Simulation summary

the reactant complex of the gas-phase oxidative addition Ir(C2H4)Cp + HCl → IrH(C2H4)CpCl, singlet | PBE0-D3(BJ)//ωB97X-D3(BJ) (remark: not checked against measurements) | enthalpy change from the free reactants at 298 K: -50.3 kJ/mol
reaction acac* → CH3C(CH)O* + CH3CO* on Cu(111), acac: acetylacetonate | RPBE//rev-vdW-DF2 (remark: not checked against measurements) | energy change of the surface reaction, each species adsorbed on its own: 1.08 eV